formula & space group & system & method & remark & formation energy [eV] \\
\hline
antiperovskite Co$_3$PdN & - & neutral palladium vacancy, vs. pure elements, 40 atoms/cell & DFT-r2SCAN & - & 1.3 \\
TaRhCuGa & F$\bar{4}$3m & neutral tantalum vacancy, vs. pure elements, 32 atoms/cell & DFT-PBEsol & - & 0.1 \\
ScZr$_4$Se$_8$ & R$\bar{3}$m & neutral zirconium on the selenium site (4-fold site), vs. pure elements, 26 atoms/cell & r2SCAN+D3(BJ) & - & 3.8 \\
Zr$_3$NbAl$_{12}$ & P4mm & neutral zirconium vacancy (site 1 of 3), vs. pure elements, 64 atoms/cell & DFT-PBEsol & - & 2.7 \\
Ba$_6$Sr$_2$Pd & Fm$\bar{3}$m & neutral strontium vacancy, vs. pure elements, 36 atoms/cell & r2SCAN+D3(BJ) & doubtful: it includes the strain energy of another functional's geometry & 0.3 \\
Co2NiCuAl4 & Amm2 & neutral N interstitial, 32-atom cell, from the pure elements & DFT-PBEsol & - & 1.3 \\
Mg$_2$CdZn$_3$S$_6$ & Cm & neutral sulfur vacancy (next to 1 Cd, 1 Mg and 2 Zn), vs. pure elements, 48 atoms/cell & r2SCAN+D4 & doubtful: it includes the strain energy of another functional's geometry & 3.8 \\
CoNi$_3$Cu$_2$Al$_6$ & Amm2 & neutral aluminum on the nickel site (site 1 of 3), vs. pure elements, 24 atoms/cell & BLYP & doubtful: it includes the strain energy of another functional's geometry & 2.2 \\
Hf$_5$In & P4/mmm & neutral interstitial helium, supercell of 24 atoms, under indium-rich conditions & PET-OMat-S (machine-learned potential) & - & 1.1 \\
CsKCdSn & Amm2 & neutral cesium vacancy, vs. pure elements, 32 atoms/cell & DFT-PBEsol & - & 1.2 \\
TiRu$_5$Al$_4$ & P4/mmm & neutral ruthenium vacancy (site 1 of 3), vs. pure elements, 40 atoms/cell & DFT-HSE06 & doubtful: it includes the strain energy of another functional's geometry & 1.4 \\
Au$_3$Cu$_5$Sn$_8$ & P3m1 & neutral copper vacancy (site 4 of 5), vs. pure elements, 48 atoms/cell & SevenNet-0 (machine-learned potential) & - & 0.2 \\